DFT results

Calculations on the neutral point defect V(Mn) in YCuMnGe2 [I-4m2, #119] (cell size N_atoms = 25) with HSE12s yield a density of states within about 0.4 eV of the Fermi energy of 0.284 states/eV per atom, a spin polarization near the Fermi level of -30.02 %, a net spin magnetisation per cell of 17.21 μ_B and a maximum spin magnetic moment on a single atom of 4.264 μ_B. With DFT-PBEsol, we obtain for the point defect Zr(Ti) in Ti3IrPdIn3 [P-6, #174] (1 out of 9) a density of states within about 0.4 eV of the Fermi energy of 0.678 states/eV per atom. Calculations on TiTa4C4 [I4/m, #87] with OFR2 yield a density of states within about 0.4 eV of the Fermi energy of 0.398 states/eV per atom. Calculations on the point defect Sn(Sb) in ordered TiP0.5Sb0.5 [P63/mmc, #194] (1 out of 8) with MVS yield a density of states within about 0.4 eV of the Fermi energy of 0.494 states/eV per atom. Calculations on Cr3N2 [R-3c, #167] with DFT (LDA) yield a density of states within about 0.4 eV of the Fermi energy of 1.005 states/eV per atom. With DFT-r2SCAN, we obtain for Ru3NiAl4 [I4/mmm, #139] (remark: doubtful) a density of states within about 0.4 eV of the Fermi energy of 0.420 states/eV per atom. Calculations on ordered ScRu2Ga0.5Al0.5 [P4/mmm, #123] with TM yield a density of states within about 0.4 eV of the Fermi energy of 1.014 states/eV per atom. With DFT-r2SCAN, we obtain for Ga2GeBi [I-42d, #122] a density of states within about 0.4 eV of the Fermi energy of 0.466 states/eV per atom. Calculations on ordered La3In0.75Ga0.25 [P4/mmm, #123] with DFT-r2SCAN yield a density of states within about 0.4 eV of the Fermi energy of 1.173 states/eV per atom. Calculations on the point defect I(Te) in ordered ScTe0.5Se0.5 [R3m, #160] (dopant: I, 14.3%) with DFT-r2SCAN yield a density of states within about 0.4 eV of the Fermi energy of 0.570 states/eV per atom. With HSE06+D3(BJ), we obtain for a neutral P-on-Hg antisite in HgP2 [P-3m1] (27-atom cell) a density of states within about 0.4 eV of the Fermi energy of 0.129 states/eV per atom. Calculations on the point defect Sb(Cr) (14-fold site) in elemental chromium [Pm-3n, #223] (1 out of 32) with DFT-HSE06 yield a density of states within about 0.4 eV of the Fermi energy of 0.458 states/eV per atom.